Task: estimate the r2SCAN molecular dynamics result for a recoiling O atom in InGaZnO4 (layered, Ga/Zn-ordered structure, axes b < a < c, bonded to 2 Ga and 2 Zn, 182-atom cell at 0 K, kicked about 3° off [-100], 58° from pointing at a bonded neighbour, on a line that passes 0.5 Å from the Ga atom 3.9 Å ahead, one trajectory after a recoil of 24.8 eV) (remark: may be off, as a trajectory didn't conserve energy well).
Answer: potential energy over the perfect crystal's (at 2.6 fs) 1.23 eV, potential energy over the perfect crystal's (at 3.91 fs) 2.21 eV, potential energy over the perfect crystal's (at 5.92 fs) 3.48 eV, potential energy over the perfect crystal's (at 8.7 fs) 4.58 eV, potential energy over the perfect crystal's (at 12.31 fs) 6.65 eV and potential energy over the perfect crystal's (at 18.63 fs) 17.70 eV

Task: estimate the PBEsol on HSE06 geometries result for the Ti–C complex (Ti_Al–C_N) in aluminum nitride AlN (charge -1, spin 1/2, about Cs symmetry).
Answer: net spin on all the Al atoms 0.13 electrons, net spin on all the C atoms -0.02 electrons, net spin on all the N atoms 0.14 electrons and net spin on all the Ti atoms 0.74 electrons

Q: What does optB88-vdW on rev-vdW-DF2 geometries give for an ordered monolayer of the carboxylic acid C12H22O2 (R-COOH → RCOO* + ½ H2, R = undec-10-enyl) on adsorbate-free Co(0001) surface (5.44 molecules per nm², 2 per cell) (remark: not checked against measurements; noisy by about 0.05 eV)?
A: The work function of the uncoated surface is 5.24 eV.

Task: estimate the rev-vdW-DF2 result for B in a subsurface interstitial site below the N-terminated (10-11) face of TaN in the ε phase (1.2 B atoms/nm², most stable site 2.15 to 4.3 Å deep).
Answer: largest displacement of a host atom 0.32 Å and strain energy of the host lattice 1.84 eV